Computed values

At the RPBE on r2SCAN+rVV10 geometries level, a short-circuited TiN(111)/Al₀.₆₇Sc₀.₃₃N(0001)/TiN(111) capacitor with a wurtzite film and Ti-terminated electrodes (8 cation planes thick, ordered alloy with zigzag chains of the rarer cation, rock-salt TiN strained to fit the film, abrupt single-domain model, with 1/3 N removed and 1/3 O added for each outermost cation at its top interface, polarized away from the top interface) (remark: not checked against measurements; the electrode is strained by up to 5.6%; includes any change in the interface's reconstruction) shows an energy change from the stoichiometric interface (relative to N2 and O2 at 0 K, uncorrected) of -2.03 eV per N replaced. According to RPBE on r2SCAN+rVV10 geometries, a wurtzite Al₀.₆₇Sc₀.₃₃N(0001) capacitor with short-circuited Mo(110) electrodes (8 cation planes thick, ordered alloy with zigzag chains of the rarer cation, bcc Mo strained to fit the film, abrupt single-domain model, with 1/3 N removed and 1/3 O added for each outermost cation at its top interface, polarized toward the top interface) (remark: not checked against measurements; includes any change in the interface's reconstruction) has an energy change from the stoichiometric interface (relative to N2 and O2 at 0 K, uncorrected) of -2.96 eV per N replaced.